Simulation summary

r2SCAN+U predicts that a (100)-oriented surface of barium manganese uranium oxide (Ba$_{2}$MnUO$_{6}$) in No. 225 (top layer half a layer of Ba$_{2}$O$_{2}$, then MnUO$_{4}$) has an outward displacement of the outermost O atoms relative to the slab centre of -0.06 Å and an outward displacement of the outermost Ba atoms relative to the slab centre of -0.38 Å.
r2SCAN predicts that a (100)-oriented surface of La-Mg compound LaMg$_{3}$ in No. 225 (top layer half a layer of Mg, then LaMg) has an outward displacement of the outermost Mg atoms relative to the slab centre of -0.03 Å.
r2SCAN+rVV10 gives a (100)-oriented surface of gold indium telluride (AuIn$_{5}$Te$_{8}$) in No. 5 (top layer InTe$_{2}$, then Te) an outward displacement of the outermost Te atoms relative to the slab centre of -0.03 Å and an outward displacement of the outermost In atoms relative to the slab centre of 0.65 Å.
r2SCAN gives the (100) surface of Mg2Rh5GeB2 in P4/mbm (ending in Rh over Mg) an outward displacement of the outermost Rh atoms relative to the slab centre of -0.15 Å.
r2SCAN predicts that the (100) surface of Mg4Ag2In5 in P2/m (ending in half a plane of In over In and Mg) has an outward displacement of the outermost In atoms relative to the slab centre of 0.18 Å.
r2SCAN+rVV10 predicts that B1 scandium antimonide (111) (top layer half a layer of Sb, then Sc) has an outward displacement of the outermost Sb atoms relative to the slab centre of 0.04 Å.
r2SCAN predicts that Sr$_{3}$(BO$_{3}$)P (11$\bar{2}$4) in No. 194 (top layer O, then Sr) has an outward displacement of the outermost O atoms relative to the slab centre of 0.12 Å.
r2SCAN gives a (10$\bar{1}$0)-oriented surface of Y-Mg-Ir-Ag compound Y$_{3}$Mg$_{3}$Ir$_{2}$Ag in No. 189 (top layer half a layer of YMgAg, then Mg) an outward displacement of the outermost Y atoms relative to the slab centre of -0.38 Å, an outward displacement of the outermost Mg atoms relative to the slab centre of -0.12 Å and an outward displacement of the outermost Ag atoms relative to the slab centre of 0.03 Å.
r2SCAN gives a (10$\bar{1}$1)-oriented surface of Pt-Cu-Ag compound Pt$_{3}$CuAg$_{2}$ in No. 164 (top layer half a layer of Cu, then Pt) an outward displacement of the outermost Cu atoms relative to the slab centre of -0.55 Å.
r2SCAN predicts that the (10-10) surface of SmCuSn in P63mc (ending in half a plane of Sm over CuSn) has an outward displacement of the outermost Sm atoms relative to the slab centre of -0.33 Å.
r2SCAN predicts that a (100)-oriented surface of Ba-Au-Al compound BaAu$_{2}$Al in No. 62 (top layer Al, then Ba) has an outward displacement of the outermost Al atoms relative to the slab centre of -0.18 Å.
r2SCAN+rVV10 gives alpha-zirconium molybdate (0001) (top layer 3 O, then 3 Mo) an outward displacement of the outermost O atoms relative to the slab centre of -0.02 Å.
r2SCAN gives the (01-12) surface of Mg2PtZn3 in R-3m (ending in half a plane of Zn over Mg) an outward displacement of the outermost Zn atoms relative to the slab centre of -0.10 Å.
r2SCAN gives a (100)-oriented surface of tantalum tin antimonide (Ta$_{6}$SnSb) in No. 200 (top layer half a layer of Ta$_{2}$Sb, then Ta) an outward displacement of the outermost Ta atoms relative to the slab centre of -0.32 Å and an outward displacement of the outermost Sb atoms relative to the slab centre of -0.01 Å.
r2SCAN gives LaAuOSe (111) in No. 67 (top layer half a layer of Au, then La) an outward displacement of the outermost Au atoms relative to the slab centre of -1.11 Å.
r2SCAN gives a (101)-oriented surface of potassium magnesium phosphide (KMgP) in No. 129 (top layer K, then Mg) an outward displacement of the outermost K atoms relative to the slab centre of -0.05 Å.